Computed values

Q: What does r²SCAN give for thin melt-and-quench TiN overlayer on the (010) surface of MnP-type PtSi (layer of 43 atoms per nm², mean of 2 samples, 134 Å² surface cell) (remark: a learned potential made the layer)?
A: The mean interatomic distance of bonded Pt–N pairs linking added atoms and substrate is 2.26 Å, the mean interatomic distance of bonded Pt–Ti pairs linking added atoms and substrate is 3.02 Å, the mean interatomic distance of bonded Si–N pairs linking added atoms and substrate is 1.77 Å and the mean interatomic distance of bonded Si–Ti pairs linking added atoms and substrate is 2.76 Å.